scandium-doped TiO2 anatase with interstitial lithium (2 Sc in place of Ti and 2 Li_int in 8 formula units), most stable ordering identified (C2/m), optimized at zero stress, undistorted anatase axes labeled so that a ≤ b
functional: LDA
remark: not checked against measurements; functionals give different space groups
a-axis lattice constant: 3.845 Å
lattice constant b: 3.872 Å
c: 9.403 Å
V/f.u.: 35.01 Å³
maximum lattice angle deviation from 90°: 0.6 degrees